DFT results

Crystal & Case & Method & Remark & NQCC C_Q for ¹⁷O [MHz] \\
\hline
low-density a-InGaZnO$_4$ model with ρ = 4.75 g·cm⁻³ & O atom (bonded to 3 Ga and 1 Zn; 2.71 Å from the defect) at an O vacancy (charge +2; the missing O was bonded to 1 In, 1 Ga and 1 Zn; nearest metals Zn at 2.0 Å, In at 2.3 Å, Ga at 2.9 Å, Zn at 3.2 Å and Ga at 3.3 Å) & LAK on r2SCAN geometries & such values missed their lab check; a learned potential made the glass & 1.71 \\